Computed values

α-NbO<sub>2</sub> [I4<sub>1</sub>/a], (001) biaxial strain, ε = -1%
functional: r2SCAN
theoretical E<sub>gap</sub>: 0.76 eV
experiment: unstrained NbO2 (I41/a): band gap = 0.88 eV

Ag-Au-In compound Ag<sub>2</sub>AuIn<sub>4</sub> [C2/m]
functional: MS-PBEl
N(E) within ~0.2 eV of E<sub>F</sub>: 0.385 states/eV per atom

calcium copper oxide (CaCuO<sub>2</sub>) [Pmmn]
functional: MS0
remark: doubtful: the run may have ended in a false, metastable or unconverged electronic or spin state
N(E) within ~0.2 eV of E<sub>F</sub>: 0.938 states/eV per atom
maximum local spin moment: 0.000 μ_B
experiment: CaCuO2 (P4/mmm): ordered moment = 0.51 μB (for Cu)

La-Pt-Al compound LaPt<sub>2</sub>Al<sub>2</sub> [P4/nmm]
functional: SevenNet-0 (machine-learned potential)
isotropic shear modulus μ (Hill approximation): 12.78 GPa
Hill-averaged Young's modulus: 36.78 GPa
stiffness matrix element C11: 121.4 GPa
stiffness matrix element C12: 81.39 GPa
stiffness matrix element C13: 98.51 GPa
stiffness matrix element C33: 111.0 GPa